{"compound": "melilite-type Ca₂MgSi₂O₇", "measured": "a = 7.84, c = 5.015 Å (åkermanite)", "method": "optB88-vdW", "cell length a [angstrom]": 7.845, "unit cell dimension c [angstrom]": 5.002}
{"compound": "scheelite-type BaWO4", "space_group": "I41/a", "system": "on the r2SCAN structure", "measured": "refractive index 1.84 (tetragonal, at 1064 nm)", "method": "r2SCAN with independent particles and HSE06's gap, at long wavelengths", "n": 1.88, "birefringence Δn": 0.0206}